Simulation summary

Q: What does r²SCAN+rVV10 give for a C atom (in C4H10Al; bonded to 3 H and C; one of 2 alike) of reacted AlEt3 (split into C4H10Al (on O) and C2H5 (on Mo)) on (110) surface of molybdenum with a 2×1 superstructure of oxygen in threefold hollows at half-monolayer coverage (coverage 0.89 per nm²) (remark: other products may be lower)?
A: The shortest C-H bond distance is 1.09 Å, the maximum bond distance r_max(C–H) is 1.10 Å, the interatomic distance between bonded C atoms is 1.54 Å and the height h above the top non-H atom of the adsorbate-free slab is 2.5 Å.

Task: estimate the r²SCAN+rVV10 result for a C atom (in C3H7O2; bonded to 2 H and 2 C) of reacted EtCOOH (turned into C3H7O2 (with H from the slab, on Si)) on Si0.5Ge0.5(100)-(2×1) slab whose dimer atoms each carry one H (coverage 0.82 per nm²) (remark: one random arrangement of the alloy; other products may be lower).
Answer: shortest C-H bond distance 1.09 Å, maximum bond distance r_max(C–H) 1.10 Å, shortest C–C bond length 1.51 Å, maximum C–C bond length 1.52 Å and height h above the top non-H atom of the adsorbate-free slab 3.3 Å

Q: What does r²SCAN+rVV10 give for a C atom (in C10H24N3W; bonded to 3 H and N; one of 2 alike) of the adsorbed product of the step O-H* + W(NtBu)2(NMe2)2 → O-W(NtBu)2(NMe2)* + HNMe2 on α-cristobalite SiO2(101) with 4.9 single silanols per nm² (coverage 0.61 per nm²) (remark: the product may have lower forms)?
A: The shortest C-H bond distance is 1.09 Å, the maximum bond distance r_max(C–H) is 1.10 Å, the carbon–nitrogen bond length is 1.45 Å and the height h above the top non-H atom of the adsorbate-free slab is 2.6 Å.

Q: What does r²SCAN+rVV10 give for a C atom (in C6H18N3Si; bonded to 3 H and N; one of 6 alike) of reacted SiH(NMe2)3 (split into C6H18N3Si (on Co) and H (on Co)) on bare Co(0001) (coverage 1.19 per nm²) (remark: other products may be lower)?
A: The shortest C-H bond distance is 1.09 Å, the maximum bond distance r_max(C–H) is 1.10 Å, the carbon–nitrogen bond length is 1.45 Å and the height h above the top non-H atom of the adsorbate-free slab is 4.8 Å.

Q: What does r²SCAN+rVV10 give for a C atom (bonded to 3 H and Hf) of gaseous methoxo(methyl)bis(methylcyclopentadienyl)hafnium (Hf(MeCp)2Me(OMe)) (isolated molecule)?
A: The shortest C-H bond distance is 1.09 Å, the maximum bond distance r_max(C–H) is 1.10 Å and the carbon–hafnium bond length is 2.26 Å.

Q: What does r²SCAN+rVV10 give for a C atom (in C4H10AlO; bonded to 3 H and C; one of 2 alike) of reacted AlMe2(OiPr) (split into C4H10AlO (on Al and Ru) and CH3 (on Ru)) on bare RuAl(110) (coverage 1.00 per nm²) (remark: other products may be lower)?
A: The shortest C-H bond distance is 1.09 Å, the maximum bond distance r_max(C–H) is 1.12 Å, the interatomic distance between bonded C atoms is 1.52 Å and the height h above the top non-H atom of the adsorbate-free slab is 3.0 Å.

Task: estimate the r²SCAN+rVV10 result for a C atom (in CH3; bonded to 3 H, and to Zn of the surface) of reacted GaMe3 (split into C2H6Ga (on O) and CH3 (on Zn)) on hydroxylated w-ZnO(0001) with a bridging OH coverage of 5.6 nm⁻² (coverage 0.92 per nm²) (remark: the slab has an unscreened polarization field; other products may be lower).
Answer: shortest C-H bond distance 1.09 Å, maximum bond distance r_max(C–H) 1.10 Å, C(adsorbate)-Zn(surface) bond distance 2.01 Å and height h above the top non-H atom of the adsorbate-free slab 0.9 Å

Q: What does r²SCAN+rVV10 give for a C atom (bonded to 3 H and N; C-N 1.45 Å; one of 4 alike) of intact adsorbed ZrCp(NMe2)3 on 0.25 ML O(fcc)/Ir(111)-(2×2) (coverage 0.98 per nm²)?
A: The shortest C-H bond distance is 1.09 Å, the maximum bond distance r_max(C–H) is 1.10 Å and the height h above the top non-H atom of the adsorbate-free slab is 5.2 Å.

Q: What does r²SCAN+rVV10 give for a C atom (in C8H10ORu; bonded to 3 H and C) of reacted RuCpEt(CO)2 (split into C8H10ORu (on Ru) and CO (on Ru)) on uncovered (0001) face of ruthenium (coverage 0.99 per nm²) (remark: other products may be lower)?
A: The shortest C-H bond distance is 1.09 Å, the maximum bond distance r_max(C–H) is 1.10 Å, the interatomic distance between bonded C atoms is 1.52 Å and the height h above the top non-H atom of the adsorbate-free slab is 3.8 Å.

Q: What does r²SCAN+rVV10 give for a C atom (bonded to 2 H, C and S) of intact adsorbed EtSH on bare monoclinic ZrO2(-111) (coverage 0.75 per nm²)?
A: The shortest C-H bond distance is 1.09 Å, the maximum bond distance r_max(C–H) is 1.10 Å, the interatomic distance between bonded C atoms is 1.52 Å, the carbon–sulfur bond length is 1.82 Å and the height h above the top non-H atom of the adsorbate-free slab is 2.0 Å.

Q: What does r²SCAN+rVV10 give for a C atom (in C2H6Al; bonded to 3 H and Al; one of 2 alike) of reacted AlHMe2 (inserted into a surface Si-Si bond) on H–Si(100)(2×1) with one Si–H bond per dimer atom (coverage 0.85 per nm²) (remark: other products may be lower)?
A: The shortest C-H bond distance is 1.09 Å, the maximum bond distance r_max(C–H) is 1.10 Å, the carbon–aluminum bond length is 1.96 Å and the height h above the top non-H atom of the adsorbate-free slab is 3.2 Å.

Q: What does r²SCAN+rVV10 give for a C atom (in C3H9Si; bonded to 3 H and Si; one of 3 alike) of reacted SiMe3Cl (split into C3H9Si (on O) and Cl (on Hf)) on clean monoclinic HfO2(001) surface (coverage 0.95 per nm²) (remark: the surface is metastable, as it has a lower form; other products may be lower)?
A: The shortest C-H bond distance is 1.09 Å, the maximum bond distance r_max(C–H) is 1.10 Å, the carbon–silicon bond length is 1.87 Å and the height h above the top non-H atom of the adsorbate-free slab is 2.4 Å.

Q: What does r²SCAN+rVV10 give for a C atom (bonded to 3 H and N; one of 2 alike) of intact adsorbed SiMe3(NMe2) on amorphous Al2O3 with 7.2 OH per nm² (coverage 0.90 per nm²) (remark: one small patch, and a learned potential made the glass; the surface is metastable, as it has a lower form)?
A: The shortest C-H bond distance is 1.09 Å, the maximum bond distance r_max(C–H) is 1.10 Å, the carbon–nitrogen bond length is 1.49 Å and the height h above the top non-H atom of the adsorbate-free slab is 0.4 Å.

Task: estimate the r²SCAN+rVV10 result for a C atom (bonded to 3 H and N; one of 6 alike) of intact adsorbed SiH(NMe2)3 on bare NiSi(010), in the setting Pnma, whose b is the shortest axis (coverage 0.89 per nm²) (remark: the thin slab distorts; the surface is metastable, as it has a lower form; at best metastable, as a reacted form is lower).
Answer: shortest C-H bond distance 1.09 Å, maximum bond distance r_max(C–H) 1.10 Å, carbon–nitrogen bond length 1.45 Å and height h above the top non-H atom of the adsorbate-free slab 4.9 Å

Q: What does r²SCAN+rVV10 give for a C atom (in CH3; bonded to 3 H, and to 2 Rh of the surface) of reacted SiMe3Cl (split into C2H6Si (on Rh), CH3 (on Rh) and Cl (on Rh)) on uncovered (111) face of rhodium (coverage 1.01 per nm²) (remark: other products may be lower)?
A: The shortest C-H bond distance is 1.09 Å, the maximum bond distance r_max(C–H) is 1.16 Å, the smallest r(C–Rh) to a substrate atom is 2.12 Å, the longest C–Rh(surf) bond length is 2.31 Å and the height h above the top non-H atom of the adsorbate-free slab is 1.9 Å.

Q: What does r²SCAN+rVV10 give for a C atom (bonded to 2 H and 2 C; one of 2 alike) of gaseous 1,3-cyclohexadiene (chd) (isolated molecule)?
A: The shortest C-H bond distance is 1.09 Å, the maximum bond distance r_max(C–H) is 1.10 Å, the shortest C–C bond length is 1.50 Å and the maximum C–C bond length is 1.53 Å.